| crystal | case | method | remark | relative electronic energy of the singlet (triplet = 0) [eV] |
|---|---|---|---|---|
| gaseous NiH(iPr-amd) | name: (N,N'-diisopropylacetamidinato)hydridonickel | r2SCAN-D4//ωB97X-D3(BJ) | the singlet is spin-contaminated, so the true gap may differ much | 0.24 |
| gaseous MnCp(CO)(NH3) | name: ammine(carbonyl)(cyclopentadienyl)manganese | B2GP-PLYP-D3(BJ)//ωB97X-D3(BJ) | the singlet is spin-contaminated, so the true gap is probably about twice this; a ground state's spin is unsure; spin-contaminated | -0.38 |
| gaseous Cu(MeCp)2⁺ | triplet, cation of: bis(methylcyclopentadienyl)copper | PBE0-D3(BJ)//ωB97X-D3(BJ) | a ground state's spin is unsure | 0.10 |